Simulation summary

r²SCAN gives TaNbMoP3 (Amm2) a volume of 15.4 Å³/atom.

Stillinger-Weber (force field) predicts that ZnCdS2 (zinc cadmium sulfide) (#6) has a volume of 22.2 Å³/atom.

GGA-PBEsol gives LuSc3Nb4Si4 (lutetium scandium niobium silicide) (#107) a volume of 18.4 Å³/atom.

r2SCAN+SOC gives La2Ru2Ir2As3P (C2) a volume of 19.1 Å³/atom.

GGA-PBEsol gives ScSi2TaO8 (I-4m2) a volume of 10.4 Å³/atom.

GGA-PBEsol predicts that intermetallic ZnInGa (#2) has a volume of 19.3 Å³/atom.

rev-vdW-DF2 gives Sn3S5Se (Cm) a volume of 23.6 Å³/atom.

HSE predicts that MgCd2ZnSe4 (P3m1) has a volume of 26.9 Å³/atom.